Simulation summary

Pb4CGe3 [P-4m2], +3% (001) biaxial strain by vdW-DF3-opt2 => density of states within about 0.2 eV of the Fermi level 0.271 states/eV per atom, energy relative to the unstrained cell 8.663 meV/atom, mean in-plane stress, positive in tension 1.585 GPa
MgCu4P2 [P42/mnm], -2.4% biaxial strain in the (001) plane by GGA-PBEsol => density of states within about 0.4 eV of the Fermi level 0.156 states/eV per atom, energy relative to the unstrained cell 8.535 meV/atom, mean in-plane stress, positive in tension -4.520 GPa
beryllium mercury magnesium sulfide (BeHgMg2S4) [R3m] by sX-LDA => calculated smallest direct gap 1.909 eV
wurtzite AlAs [P63mc], ε_[0001] = +1.2%, uniaxial by r²SCAN => lowest optical phonon at the zone centre (negative if imaginary) 78.21 cm⁻¹, mean lattice thermal conductivity at 300 K 89.25 W/(m K), lattice thermal conductivity across the c axis at 300 K 89.67 W/(m K), lattice thermal conductivity along the c axis at 300 K 88.43 W/(m K), mean lattice thermal conductivity at 300 K with a single isotope of each element 89.25 W/(m K) [experiment: unstrained AlAs (sphalerite, F-43m): thermal conductivity = 84 W/(m K) (300 K); unstrained AlAs (zincblende, F-43m): thermal conductivity = 0.8 W/(cm K)]